DFT results

formula & system & method & remark & result \\
\hline
the reaction CHOH* → COH* + H* on Si-terminated Mo5Si3(110) & - & rev-vdW-DF2 & not checked against measurements & reaction energy (each species adsorbed separately) -0.55 eV \\
the reaction Ru(C2H5)F4* → Ru(C2H4)F4* + H* on Ru(0001) & - & r²SCAN+rVV10//rev-vdW-DF2 & this method puts whole depositions too far uphill & reaction energy (each species adsorbed separately) -0.42 eV \\
*AlH$_{2}$I → *AlHI + *H on Al$_{3}$Ta(110) (Al-terminated) & - & optB88-vdW//rev-vdW-DF2 & this method puts whole depositions too far uphill & reaction energy (each species adsorbed separately) 0.73 eV \\
the reaction Co(tmeda)* → Co(CH3N(CH3)CH2CHN(CH3)CH3)* + H* on Al/Co-terminated CoAl(110) & tmeda: tetramethylethylenediamine & r²SCAN+rVV10//rev-vdW-DF2 & this method puts whole depositions too far uphill; the energy of spin polarization is rev-vdW-DF2's; the slab's lower magnetic state isn't used & reaction energy (each species adsorbed separately) 0.15 eV \\
the reaction CH2C(CH)O* → CH2C(C)O* + H* on Rh(111) & - & rev-vdW-DF2 & not checked against measurements & reaction energy (each species adsorbed separately) -0.10 eV \\
the reaction cyclo[C(CH2CH3)(O)CHCHCHCHCH]* → PhEt* + O* on Mo(321) & PhEt: ethylbenzene & RPBE//rev-vdW-DF2 & not checked against measurements & reaction energy (each species adsorbed separately) -1.49 eV \\
N(CH$_{3}$)$_{2}$ ligand loss from adsorbed Al(N(CH$_{3}$)$_{2}$)(acac) giving surface-bound Al(acac) and N(CH$_{3}$)$_{2}$ species on RhAl(110) (Al/Rh-terminated) & acac: acetylacetonate & r²SCAN+rVV10//rev-vdW-DF2 & this method puts whole depositions too far uphill & reaction energy (each species adsorbed separately) 0.49 eV \\
amorphous SiO$_{2}$ with 4.1 OH per 100 Å² of surface & reaction [C8H11O2Si]* + Ru(tmm)(CO)3 → [C8H11O2Si]Ru(tmm)(CO)2* + CO (Ru(tmm)(CO)3 = tricarbonyl(trimethylenemethane)ruthenium) at a full inhibitor layer of trimethoxy(phenyl)silane (bound by SiPh(OMe)3 + H* → SiC8H11O2* + CH4O; 2.1 per nm²), less one molecule per cell,, 1.45 nm² surface unit cell & rev-vdW-DF2//r²SCAN+rVV10 & not checked against measurements; one patch of a glass that a learned potential made; the reference layer relaxed to a lower form; the separated products may be too high; the slab has a lower form & reaction energy (from the separated reactants to the separated products) 1.38 eV \\
amorphous Al$_{2}$O$_{3}$ with 7.2 OH per 100 Å² of surface & reaction O-H* + Mo(MeCp)(CO)2(NO) → O-Mo(CO)2(NO)* + MeCpH (Mo(MeCp)(CO)2(NO) = dicarbonyl(methylcyclopentadienyl)(nitrosyl)molybdenum) at a full inhibitor layer of (dimethylamino)trimethylsilane (bound by SiMe3(NMe2) + H* → SiC3H9* + C2H7N; 2.7 per nm²), less one molecule per cell,, 1.11 nm² surface unit cell & HSE06-D3(BJ)//r²SCAN+rVV10 & not checked against measurements; one patch of a glass that a learned potential made; the slab has a lower form & reaction energy (from the separated reactants to the adsorbed products) 0.29 eV; reaction energy (from the separated reactants to the separated products) 0.94 eV \\
*Al(CH$_{3}$)$_{2}$ClI → *Al(CH$_{3}$)$_{2}$I + *Cl on Al$_{3}$Ti(110) (Al-terminated) & - & RPBE//rev-vdW-DF2 & this method puts whole depositions too far uphill; an adsorbate has partly split & reaction energy (each species adsorbed separately) 0.20 eV \\
reaction Al(Me-amd)(CH3)2* → Al(CH3)2* + Me-amd* on Ni(111) & Me-amd: N,N'-dimethylacetamidinate & rev-vdW-DF2 & this method puts whole depositions too far uphill & reaction energy (each species adsorbed separately) 0.19 eV \\
otherwise H-covered GaN(0001) & reaction OH* + H* → H2O(g) (recombinative desorption) at two neighbouring top atoms (Ga-OH and Ga-H), H on three top atoms in four, 1.05 nm² cell & rev-vdW-DF2//r²SCAN+rVV10 & not checked against measurements & reaction energy (to the separated products) 2.59 eV; reaction energy (to the adsorbed products, before desorption) 1.38 eV; desorption energy of the gaseous product 1.22 eV \\